Task: estimate the r²SCAN result for one added atom of cadmium in NbC (niobium(IV) carbide) [Fm-3m, cubic] (on a C site, having kicked out the C atom).
Answer: net Bader charge of cadmium -0.29 e, local magnetic moment on Cd 0 μ_B, relaxation volume 23.2 Å³, minimum Cd-C distance 2.20 Å and minimum Cd-Nb distance 2.50 Å